First-principles data

Ge-doped ZnO (P63mc, 2.78% of Zn sites substituted, 1.2×10²¹ cm⁻³), regular array of uncharged dopant atoms, r2SCAN-optimized cell of the undoped host, site point group 3m, spin-orbit effects omitted by HSE06 on r2SCAN geometries (remark: not checked against measurements; another form is close in energy, and other methods may prefer it) → number of delocalised electrons contributed per dopant 2
o-ZrO2 (Pca2₁, polar) with 3.12% of O sites vacant and uncompensated, lattice-matched to the (001) plane of the polar phase at +2% biaxial strain, in its own lowest-energy orientation, Zr32O62 supercell by DFT-LDA (remark: not checked against measurements) → computed electronic band gap (counting any defect levels) 1.1 eV
gallium arsenide (GaAs), (Ga_{As}–V_{As}) defect complex, charge 0, spin 1/2, about C1 symmetry, nucleus: Ga with 4 Ga at 2.41 to 2.58 Å, part of the defect and with the most spin by HSE06 hybrid DFT (remark: the isotropic part lacks core polarization) → ⁶⁹Ga A-tensor eigenvalue of least magnitude 88.7 MHz, middle principal value of A(⁶⁹Ga) by magnitude -126 MHz, ⁶⁹Ga principal hyperfine coupling constant (largest in magnitude) -133 MHz
F-43m InSb host with sulfur incorporated at 3.12% of the antimony lattice positions (4.5×10²⁰ cm⁻³), non-SOC calculation, ordered array of charge-neutral dopants, undoped r2SCAN+rVV10 cell parameters by LAK on r2SCAN geometries (remark: not checked against measurements; the sampled k-points may miss some valleys) → Fermi energy measured from the bottom of the conduction band in the dopant-free host with as many added electrons and a uniform neutralizing background 0.859 eV
intermediate 2 of the SiF3-NHSiH3 + HF reaction (Si–N cleavage, aqueous, silicon nitride cluster model), 2 further explicit waters, etchant at 1 mol/L, associative path; at this point: adduct by ωB97M-V/SMD//B3LYP-D4 → Si-N Wiberg bond order (bond to the leaving group) 0.48, partial charge on the central Si from IAO population analysis 2.06 e, net atomic charge of the leaving N from IAO population analysis -0.96 e
amorphous GeS2, reaction S-S + CH3OH → S-OCH3 + H-S of one molecule with one S-S bond, mean over 3 typical bonds by rev-vdW-DF2 on r2SCAN+rVV10 geometries (remark: barely checked against measurements; a learned potential made the glass; probably about 0.2 eV too low, to judge by coupled cluster on molecules) → energy of the activated complex relative to the free gas and the bare glass 2.26 eV, reaction barrier measured from the molecule's most stable state beside the bond 2.58 eV
amorphous In2O3, O atom (bonded to 4 In; 2.69 Å from the defect) at an O vacancy holding one H (charge +1; as H on metal; the missing O was bonded to 4 In; nearest metals In at 2.1 Å, In at 2.1 Å, In at 2.4 Å, In at 2.5 Å and In at 3.5 Å) by r2SCAN meta-GGA (remark: such values missed their lab check; a learned potential made the glass) → ¹⁷O NMR quadrupolar coupling parameter C_Q -1.79 MHz, η (EFG) 0.72
reaction Ir(C2H4)2(Cp)* + H* → Ir(C2H4)2* + CpH* on Ir(211) by r2SCAN+rVV10//rev-vdW-DF2 (remark: this method puts whole depositions too far uphill; an adsorbate's ring lies on the surface, and has nearly left its metal) → reaction energy at infinite separation of the adsorbed species -0.47 eV